Simulation summary

InN, +3% equibiaxial strain in (0001) by DFT-PBE => elastic strain energy 20.11 meV atom⁻¹, mean biaxial stress (tension positive) 6.310 GPa